DFT results

PBEsol+U run on rutile-type CoF₂ finished: magnetic moment = 0.0 Bohr magnetons per atom
DFT (PBEsol) run on PtMn₃N (R3̄m, No. 166), (101̄0) biaxial strain, ε = +3% finished: magnetic moment = 0.0 Bohr magnetons per atom
DFT-LDA run on NiCuO₄, isolated sheet finished: magnetic moment = 0.0 Bohr magnetons per atom
DFT (PBE) run on Fe (Im-3m) finished: magnetic moment = 2.3 Bohr magnetons per atom; vs experimental value: saturation moment per atom 2.2 μB (bulk)